DFT results

Q: What does HSE06 give for S substituting for Cl in Cs2OsO2Cl4 in I4/mmm (6.25% S)?
A: The calculated widest gap in the density of states around E<sub>F</sub> is 2.188 eV, the calculated energy of the lowest unoccupied state relative to the highest occupied state is 2.188 eV, the net spin magnetisation per cell is 1 Bohr magnetons and the maximum spin magnetic moment on a single atom is 0.448 Bohr magnetons.

Task: estimate the r2SCAN result for the (100) facet of Sr<sub>2</sub>Ti<sub>2</sub>As<sub>2</sub>OF<sub>2</sub> in I4/mmm (thickness t = 4.0 Å).
Answer: IP 3.25 eV

Task: estimate the r2SCAN result for the (11-20) facet of LaAuAs in P3m1 (thickness t = 8.8 Å).
Answer: electronic density of states near the Fermi level (within about 0.2 eV) 0.327 states/eV per atom

Task: estimate the MS0 result for Au incorporated on the Sc sublattice (Au<sub>Sc</sub>) in CrB-type ScSi in Cmcm (1 in every 14 substituted) (remark: doubtful: it includes the strain energy of another functional's geometry).
Answer: substitutional energy 2.12 eV

Q: What does PBEsol+D3(BJ)-ATM give for a neutral H vacancy (V<sub>H</sub>) (site 1 of 3) in NpH<sub>3</sub> in P-3m1 (supercell of 48 atoms)?
A: The electronic density of states near the Fermi level (within about 0.4 eV) is 1.101 states/eV per atom, the net spin magnetisation per cell is 0.000 Bohr magnetons and the maximum spin magnetic moment on a single atom is 2.796 Bohr magnetons.

Task: estimate the PET-OMAD-S (machine-learned potential) result for Y3Ag2In in P4/mmm.
Answer: formation enthalpy -0.42 eV per atom

Q: What does HSE06 give for BeCd<sub>2</sub>HgTe<sub>4</sub> in I-42m?
A: The formation enthalpy is -0.46 eV per atom.

Task: estimate the MS0 result for a neutral native Hf interstitial (Hf<sub>i</sub>) in Hf<sub>3</sub>C<sub>2</sub>Sb in P6<sub>3</sub>/mmc (supercell of 36 atoms).
Answer: electronic density of states near the Fermi level (within about 0.4 eV) 0.343 states/eV per atom

Task: estimate the r²SCAN+SOC result for the (110) facet of MgAuIn in F-43m (thickness t = 11.4 Å).
Answer: vacuum work function 4.11 eV

Q: What does LDA give for the (100) facet of Al<sub>5</sub>PSb<sub>4</sub> in I-4 (thickness t = 14.2 Å)?
A: The electron affinity χ is 4.59 eV.

Q: What does HSE06 give for the (11-20) facet of Hf<sub>3</sub>O in P6<sub>3</sub>22 (thickness t = 11.0 Å)?
A: The vacuum work function is 3.37 eV.

Task: estimate the r2SCAN result for a neutral Al vacancy (V<sub>Al</sub>) (12-fold site) in BaPt<sub>4</sub>Al<sub>6</sub> in P-6m2 (vs. pure elements, 33 atoms/cell).
Answer: defect formation enthalpy ΔH<sub>f</sub> 2.03 eV

Q: What does vdW-DF3-opt1 give for O incorporated on the N sublattice (O<sub>N</sub>) in Sr<sub>2</sub>RhPtN in P4/mmm (doped with 16.7% oxygen)?
A: The electronic density of states near the Fermi level (within about 0.4 eV) is 0.358 states/eV per atom.

Q: What does r2SCAN give for the (11-20) facet of CoCuSnBi in P3m1 (thickness t = 4.1 Å)?
A: The vacuum work function is 4.33 eV.

Task: estimate the r2SCAN result for La<sub>3</sub>YN<sub>4</sub> in Pm-3m.
Answer: V/N 17.7 Å^3/atom

Q: What does HSE06 give for the (11-20) surface of YTlGeBr6 in P312 (7.2 Å film)?
A: The γ<sub>surf</sub> is 0.11 J/m2.

Q: What does PET-MAD-S 1.6 (machine-learned potential) give for Sc2AlN3 in P21/m?
A: The V/N is 10.3 Å^3/atom.

Task: estimate the WC result for Mn incorporated on the Si sublattice (Mn<sub>Si</sub>) in chalcopyrite ZnSiP<sub>2</sub> (1 in every 10 substituted).
Answer: calculated energy of the lowest unoccupied state relative to the highest occupied state 0.000 eV

Task: estimate the MACE-MPA-0 (machine-learned potential) result for V<sub>3</sub>Co<sub>7</sub> in C2/m (remark: without LO-TO splitting).
Answer: ω<sub>max</sub>(Γ) 262 cm^-1

Task: estimate the r2SCAN result for Cl substituting for O (5-fold site) in NaLiCO3 in P-62m (1 in 18).
Answer: substitutional energy 3.67 eV

Task: estimate the r²SCAN+D3(BJ)-ATM result for the (101) surface of Sr5O4 in I4/m (8.8 Å film).
Answer: γ<sub>surf</sub> 0.74 J/m2

Q: What does PBEsol give for Bi incorporated on the Hf sublattice (Bi<sub>Hf</sub>) in orthorhombic SrHfO<sub>3</sub> in Pnma (1 in every 8 substituted) (remark: doubtful)?
A: The net spin magnetisation per cell is 0.107 Bohr magnetons and the maximum spin magnetic moment on a single atom is 0.017 Bohr magnetons.

Q: What does PBEsol give for a neutral Sc-on-Cr antisite (Sc<sub>Cr</sub>) (site 2 of 2) in ScVCr<sub>2</sub>O<sub>6</sub> in R3 (supercell of 40 atoms)?
A: The electronic density of states near the Fermi level (within about 0.4 eV) is 0.355 states/eV per atom, the degree of spin polarisation around E<sub>F</sub> is -88.02 %, the net spin magnetisation per cell is 13 Bohr magnetons and the maximum spin magnetic moment on a single atom is 2.311 Bohr magnetons.

Task: estimate the r2SCAN result for the (10-10) surface of K2HfH6 in P-62m (21.7 Å film).
Answer: γ<sub>surf</sub> 0.45 J/m2